bare, unpassivated (1̄11) surface of the monoclinic polymorph of HfO₂, surface Hf atom (bonded to 6 O, and to Cl of the adsorbate; 0.9 Å below the adsorbate-free surface's top heavy atom; one of 3 alike) beside intact adsorbed Si2Cl6, surface coverage 0.76 nm⁻² / HSE06 ΔSCF on r2SCAN+rVV10 geometries (remark: its lab check passed, but had no case like this; at best metastable, as a reacted form is lower; less sure for a transition metal in a compound) / Hf 4f7/2 chemical shift referenced to the substrate's own Hf 4f7/2 line 0.21 eV